Cu6Ru6NbIr3 (P3m1)
functional: OFR2
remark: doubtful: it includes the strain energy of another functional's geometry
heat of formation: 0.08 eV atom⁻¹

Li2TeI6 (R-3), isolated sheet, 1L
functional: rVV10
cleaving energy: 0.28 J/m2

AuGeP2 (I-42d), neutral P vacancy, 32-atom cell
functional: GGA-PBEsol
N(E) within ~0.4 eV of EF: 0.423 states/eV per atom

(1 0 0)-oriented CaZnAs surface (C2/m), 9.8 Å thick film
functional: PET-MAD-S 1.6 (machine-learned potential)
surface energy γ: 0.97 J/m2

WCrMn4 (F-43m), Sb substituting for Cr, 1 in 4
functional: PBEsol+DMFT
max. long-lived d moment (PM state): 0.844 μ_B
largest instantaneous d-shell magnetic moment: 2.262 μ_B

(0 0 1)-oriented UPt surface (Cmcm), 6.0 Å thick film
functional: HSE06
calculated band gap Eg: 0.00 eV
lab value: bulk UPt (phase not stated): band gap 0 eV (a metal, no gap)

Sc8C2N3 (C2/m), (110) surface, 5.5 Å film
functional: HSE06
work function Φ: 3.12 eV

(11-20)-oriented CoRhF6 surface (R-3), 12.4 Å thick film
functional: r²SCAN+rVV10
ionization potential (IP): 7.74 eV

CaCu6As2 (P4/mmm), neutral point defect As_{Cu} (12-fold site), 36-atom simulation cell
functional: optPBE-vdW
N(E) within ~0.4 eV of EF: 0.303 states/eV per atom

Nb5W2Mo5 (C2/m), neutral point defect Va_{Nb} (next to 6 Mo, 6 Nb and 2 W), pure-element reservoirs, 36-atom supercell
functional: BEEF-vdW
remark: doubtful: it includes the strain energy of another functional's geometry
E_form: 3.89 eV

La3IrPt2 (C2/m), point defect Zn_{Pt} (site 1 of 2), 1 of 12 replaced
functional: optB88-vdW
N(E) within ~0.4 eV of EF: 0.649 states/eV per atom

WSi3O8 (Immm)
functional: RPA@r²SCAN
heat of formation: -2.49 eV atom⁻¹

Fe3CoNi (R3m)
functional: GGA-PBEsol
remark: not the ground state
heat of formation: 0.07 eV atom⁻¹

WAs2 (Cmc21), (010) surface, 5.9 Å film
functional: GGA-PBEsol
surface energy γ: 1.06 J/m2

MgSnSi2O6 (C2/c)
functional: HSE06
cell length a: 10.69 angstrom
b: 9.735 angstrom
unit-cell edge length c: 5.449 angstrom
mass density: 3.671 g cm⁻³
mean NN distance: 1.702 angstrom
interaxial angle β in the conventional cell: 109.6 deg

MgSc2Ni (P4/mmm)
functional: r²SCAN
cell length a: 3.224 angstrom
unit-cell edge length c: 7.495 angstrom
mass density: 3.685 g cm⁻³
mean NN distance: 2.846 angstrom
shortest interatomic distance d_min: 2.726 angstrom